CaReBr₆ in R3̄, no. 148 / r²SCAN+rVV10 / electron mass (in the ab plane) 3.9 m_e / electron mass (along c) 3.2 m_e
KAlBr₆ in P1, no. 1 / r²SCAN+rVV10 / electron mass (at 22° from [101]) 1.4 m_e / electron mass (at 10° from the normal to the ac plane) 17 m_e
YIr₂O₆ in P3̄1m, no. 162 / r2SCAN / electron mass (in the ab plane) 4.7 m_e
DyAg(C2O4)(SO4)·H2O in C2/m / r²SCAN+rVV10 / electron mass (along b) 6.0 m_e / electron mass (along c) 6.3 m_e
RbTbSe₂ in R3̄m, no. 166 / r²SCAN+rVV10 / electron mass (in the ab plane) 0.45 m_e / electron mass (along c) 0.68 m_e
KNa2PO2S2 in C2 / r2SCAN / electron mass (at 6° from the normal to the ab plane) 0.38 m_e / electron mass (along b) 0.42 m_e / electron mass (at 6° from a) 0.48 m_e
BaAl2O4 in P212121 / r2SCAN / electron mass (along a) 0.45 m_e / electron mass (along c) 0.46 m_e / electron mass (along b) 0.50 m_e
Na2ZnB2O5 in C2/c / r2SCAN / electron mass (at 7° from [101]) 0.45 m_e / electron mass (along b) 0.56 m_e / electron mass (at 19° from [10−1]) 0.59 m_e
CsMn₂V₂O₇Cl in Pma2, no. 28 / r²SCAN+U / electron mass (along a) 21 m_e / electron mass (along c) 22 m_e / electron mass (along b) 37 m_e
Ag2MgSiSe4 in I-42m / r²SCAN+rVV10 / electron mass (in the ab plane) 0.17 m_e / electron mass (along c) 0.20 m_e
K₂Pu₂SnS₆ in C2/m, no. 12 / r²SCAN+rVV10 / electron mass (along b) 0.26 m_e / electron mass (along a) 0.35 m_e / electron mass (normal to the ab plane) 7.6 m_e
manganese antimonate in P321, no. 150 / r²SCAN+U / electron mass (in the ab plane) 0.29 m_e / electron mass (along c) 0.34 m_e
Cs3AmF8 in I4/mmm / r2SCAN / electron mass (in the ab plane) 30 m_e
CoPTe in Pca2₁, no. 29 / r2SCAN / electron mass (along a) 1.1 m_e / electron mass (along c) 1.1 m_e / electron mass (along b) 2.0 m_e
Cs₂PtF₅ in P4/mmm, no. 123 / r2SCAN / electron mass (along c) 0.16 m_e
PbMn₂SnO₈ in Cmmm, no. 65 / r²SCAN+U / electron mass (along a) 0.29 m_e / electron mass (along b) 0.44 m_e / electron mass (along c) 0.56 m_e
CsRbPdBr4 in Pmmm / r²SCAN+rVV10 / electron mass (along b) 0.61 m_e / electron mass (along c) 0.81 m_e / electron mass (along a) 14 m_e
KCaGeBr5 in C2/c / r²SCAN+rVV10 / electron mass (at 10° from c) 0.77 m_e / electron mass (at 10° from the normal to the bc plane) 2.5 m_e / electron mass (along b) 3.2 m_e
C₁₄H₁₁N₂O₁₁Tb in P1̄, no. 2 / r²SCAN+rVV10 / electron mass (at 21° from the normal to the ab plane) 3.2 m_e / electron mass (at 26° from b) 7.4 m_e / electron mass (at 15° from the normal to the bc plane) 13 m_e
Rb4BrClF2 in Imma / r²SCAN+rVV10 / electron mass (along b) 0.43 m_e / electron mass (along c) 0.44 m_e / electron mass (along a) 0.44 m_e
RbKPtS₂ in Imm2, no. 44 / r²SCAN+rVV10 / electron mass (along a) 0.39 m_e / electron mass (along b) 0.80 m_e / electron mass (along c) 16 m_e
benitoite-type BaTiGe₃O₉ / r2SCAN / electron mass (in the ab plane) 6.6 m_e / electron mass (along c) 0.86 m_e
InAlSe₂ in P1̄, no. 2 / r²SCAN+rVV10 / electron mass (at 16° from [110]) 0.17 m_e / electron mass (at 9° from the normal to the ab plane) 0.34 m_e / electron mass (at 16° from a) 1.6 m_e
Ba2YCr3O7 in Pmmm / r²SCAN+U / electron mass (along a) 0.60 m_e / electron mass (along b) 2.7 m_e / electron mass (along c) 39 m_e
MgFe₂SnO₆ in R3, no. 146 / r²SCAN+U / electron mass (in the ab plane) 4.8 m_e / electron mass (along c) 22 m_e
Rb₂SnI₃Br in Immm, no. 71 / r²SCAN+rVV10 / electron mass (along b) 0.054 m_e / electron mass (along a) 1.0 m_e
RaCoIO₆ in P312, no. 149 / r2SCAN / electron mass (in the ab plane) 1.8 m_e / electron mass (along c) 6.8 m_e
cobalt phosphoselenide in Pbca, no. 61 / r2SCAN / electron mass (along b) 0.79 m_e / electron mass (along c) 1.9 m_e / electron mass (along a) 2.0 m_e
AgCuNp₂O₈ in P1̄, no. 2 / r2SCAN / electron mass (at 14° from [1−10]) 3.3 m_e / electron mass (at 16° from [110]) 9.7 m_e
Rb₂Cr₄O₁₃ in P2₁/c, no. 14 / r2SCAN / electron mass (along b) 14 m_e / electron mass (along c) 14 m_e
Tb3ONSe2 in C2/m / r2SCAN / electron mass (along b) 0.40 m_e / electron mass (at 22° from c) 3.1 m_e / electron mass (at 4° from [101]) 5.0 m_e
TaWTeSe3 in Pm / r²SCAN+rVV10 / electron mass (at 7° from the normal to the bc plane) 0.53 m_e / electron mass (at 7° from c) 0.87 m_e / electron mass (along b) 1.9 m_e